Computed values

sinoite (Si₂ON₂), interstitial Ti atom (Tiᵢ) by G0W0 from r2SCAN + r2SCAN relaxation energies (remark: a lower state may be missing; less sure for a partly filled d or f shell; a charge may not be stable; an unsure finite-size correction; the carriers may be the host's own; the host's gap may be too narrow; the guest may have taken a host atom's site; not converged with the cell's size; not checked against measurements) -> triple acceptor level (−2/−3) above Ev 7.12 eV
zinc-blende ZnS [F-43m], substitutional Sn impurity at the Zn site (Sn_{Zn}), spin magnetic moments of 1 and 0 μB in charge states +1 and 0, respectively by r²SCAN (remark: this method missed its lab check) -> donor level (+1/0) above Ev 1.36 eV, donor level (+1/0) below Ec 1.35 eV
ferroelectric orthorhombic HfO₂, Hf vacancy defect (Vac_{Hf}), net magnetization 1 μB (q = -3), 0 μB (q = -4), metastable geometry for q = -4 by HSE (remark: one charge is never the lowest (negative U)) -> transition level (−3/−4) above Ev 1.91 eV, transition level (−3/−4) below Ec 4.18 eV
β-Si₃N₄, native N interstitial (Nᵢ), net magnetization 1 μB (q = 0), 0 μB (q = -1), metastable geometry for q = -1 by r²SCAN (remark: this method missed its lab check) -> acceptor level (0/−1) above Ev 2.23 eV, acceptor level (0/−1) below Ec 2.76 eV
monoclinic ZrO₂, substitutional Re impurity at the Zr site (Re_{Zr}), spin magnetic moments of 2 and 3 μB in charge states +1 and 0, respectively by HSE -> donor level (+1/0) above Ev 2.96 eV, donor level (+1/0) below Ec 2.33 eV
Co_i in amorphous InGaZnO₄, lowest-energy site per supercell, averaged over supercells by HSE06 on r2SCAN geometries (remark: not checked against measurements; a learned potential made the glass) -> triple donor level (+3/+2) above Ev 1.00 eV
B4C [Cm], interstitial As by r2SCAN with HSE06 band edges (remark: a lower state may be missing; a charge may not be stable; the host's gap may be too narrow; the guest may have taken a host atom's site) -> double donor level (+2/+1) above Ev 0.39 eV, double donor level (+2/+1) below Ec 3.41 eV
zinc telluride ZnTe [F-43m], substitutional Ga impurity at the Zn site (Ga_{Zn}) by HSE (remark: spin-orbit coupling matters here, and is left out; this method missed its lab check) -> transition level (+1/−1) above Ev 1.79 eV, transition level (+1/−1) below Ec 0.54 eV
α-quartz SiO₂ [P3₂21], substitutional Os impurity at the Si site (Os_{Si}), minimum-energy configuration at every charge state by HSE (remark: the spin is unsure; not checked against measurements) -> acceptor level (0/−1) above Ev 4.61 eV, pressure coefficient of ε(0/-1) − EV 37 meV/GPa, pressure coefficient of the (0/-1) transition level relative to the conduction band, as depth below the CBM 68 meV/GPa
substitutional Sn on the O site in freestanding SnO monolayer by dielectric-dependent range-separated hybrid r2SCAN (remark: the same atoms are lower as another defect; an unsure charge correction; such values missed their lab check) -> double donor level (+2/+1) above Ev 1.15 eV, double donor level (+2/+1) below Ec 4.47 eV, vacuum-referenced (+2/+1) charge transition level -5.91 eV
YAG (Y₃Al₅O₁₂), substitutional C impurity at the O site (C_{O}) by G0W0 from r2SCAN + r2SCAN relaxation energies (remark: the host's gap may be too narrow; not converged with the cell's size; not checked against measurements) -> double acceptor level (−1/−2) above Ev 5.60 eV
ZB GaAs, substitutional F impurity at the As site (F_{As}) by r2SCAN with HSE06 band edges (remark: spin-orbit coupling matters here, and is left out) -> transition level (+2/0) above Ev 0.45 eV, transition level (+2/0) below Ec 0.91 eV
ordered Ga₀.₁₂₅Al₀.₈₇₅N [Cm], interstitial Mo atom (Moᵢ), chemically ordered alloy by DD-RSH-CAM (remark: a lower state may be missing; less sure for a partly filled d or f shell; this method missed its lab check) -> triple donor level (+3/+2) above Ev 2.40 eV, triple donor level (+3/+2) below Ec 3.59 eV, double donor level (+2/+1) above Ev 3.25 eV, double donor level (+2/+1) below Ec 2.74 eV, donor level (+1/0) above Ev 4.42 eV, donor level (+1/0) below Ec 1.56 eV
monolayer 2H-MoTe₂:V (free-standing), V on the Mo site with an adjacent vacancy of Te by rev-vdW-DF2 (remark: such values missed their lab check) -> donor level (+1/0) above Ev 0.17 eV, donor level (+1/0) below Ec 0.93 eV, vacuum-referenced (+1/0) charge transition level -4.91 eV, acceptor level (0/−1) above Ev 0.49 eV, acceptor level (0/−1) below Ec 0.62 eV, vacuum-referenced (0/-1) charge transition level -4.59 eV
4H-SiC [P63mc], C on Si's site next to O on C's site, in its lowest form at each charge by HSE (remark: not checked against measurements) -> donor level (+1/0) above Ev 2.47 eV, pressure coefficient of ε(+1/0) − EV 1 meV/GPa, pressure coefficient of the (+1/0) transition level relative to the conduction band, as depth below the CBM 1 meV/GPa
As₂Se₃ [C2/m], interstitial O atom (Oᵢ) by DD-RSH-CAM (remark: a lower state may be missing; this method missed its lab check) -> transition level (0/−2) above Ev 0.50 eV, transition level (0/−2) below Ec 0.44 eV
wurtzite ZnO [P6₃mc], interstitial Na atom (Naᵢ) by r2SCAN with HSE06 band edges + a hydrogenic model with r2SCAN's band mass (remark: a lower state may be missing; the host's gap may be too narrow) -> donor level (+1/0) above Ev 2.51 eV, donor level (+1/0) below Ec 0.03 eV
Ga_i in amorphous SiO₂, lowest-energy site per supercell, averaged over supercells by DD-PBE0 on r2SCAN geometries (remark: not checked against measurements; a learned potential made the glass) -> transition level (+3/+1) above Ev 3.19 eV, donor level (+1/0) above Ev 7.50 eV
Cu2O [Pn-3m], Ga on Cu's site by HSE (remark: spin-orbit coupling matters here, and is left out) -> donor level (+1/0) above Ev 0.76 eV, donor level (+1/0) below Ec 1.27 eV
c-Si, N-O pair (N_{Si}–Oᵢ), minimum-energy configuration at every charge state by HSE -> donor level (+1/0) above Ev 0.32 eV, pressure coefficient of ε(+1/0) − EV 53 meV/GPa, pressure coefficient of the (+1/0) transition level relative to the conduction band, as depth below the CBM -71 meV/GPa
N on Se's site in free-standing monolayer SnSe (puckered) by r2SCAN+rVV10 with spin–orbit coupling (remark: such values missed their lab check) -> transition level (+1/−1) above Ev 0.17 eV, transition level (+1/−1) below Ec 1.13 eV, vacuum-referenced (+1/-1) charge transition level -4.47 eV
substitutional defect (OH)_N in an unsupported h-BN monolayer by r2SCAN+rVV10 (remark: one charge is never the lowest in HSE06 (negative U); such values missed their lab check) -> double donor level (+2/+1) above Ev -0.80 eV, vacuum-referenced (+2/+1) charge transition level -6.84 eV, donor level (+1/0) above Ev -0.52 eV, vacuum-referenced (+1/0) charge transition level -6.57 eV
rutile GeO₂, interstitial As atom (Asᵢ) by G0W0 from r2SCAN + r2SCAN relaxation energies (remark: a lower state may be missing; the guest may have taken a host atom's site; an unsure finite-size correction; the host's gap may be too narrow; not converged with the cell's size; not checked against measurements) -> transition level (+5/+3) above Ev 1.93 eV
Se_S defect in a free-standing 1T-ZrS₂ monolayer by rev-vdW-DF2 (remark: such values missed their lab check) -> transition level (+2/0) above Ev -0.42 eV, transition level (+2/0) below Ec 1.56 eV, vacuum-referenced (+2/0) charge transition level -7.01 eV